DFT results

4H-SiC in P63mc, S on C's site next to interstitial C, on the hexagonal site of C, net spin 1 μB at charge +1 and 0 μB at charge 0, in a metastable form at charge 0 / r²SCAN (remark: this method missed its lab check) / trap level Et − Ev (+1/0) 1.28 eV / trap depth Ec − Et (+1/0) 1.33 eV
HfO2 in Pca21, W on Hf's site, net spin 0 μB at charge -4 and 1 μB at charge -5 / HISS (remark: one charge is never the lowest (negative U); an unsure charge correction; the host itself traps this carrier about as well; this method missed its lab check) / trap level Et − Ev (-4/-5) 6.55 eV / trap depth Ec − Et (-4/-5) 0.42 eV
C-type scandium sesquioxide, (Al(Sc) + V(O)) complex, lowest-energy configuration for each charge state / HSE (remark: its two charges lie on unlike sites or axes; not checked against measurements) / trap level Et − Ev (+2/+1) 3.80 eV / pressure coefficient of ε(+2/+1) − EV -13 meV/GPa / pressure dependence of the (+2/+1) level depth below EC, d(EC − ET)/dP 21 meV/GPa
interstitially incorporated Mo in amorphous As2Se3, energetically preferred site of each cell, arithmetic mean over cells / r2SCAN+rVV10 on r2SCAN geometries (remark: not checked against measurements; a learned potential made the glass; the guest binds to a flaw of the glass in some cells) / trap level Et − Ev (+2/+1) 0.32 eV / trap level Et − Ev (+1/0) 0.73 eV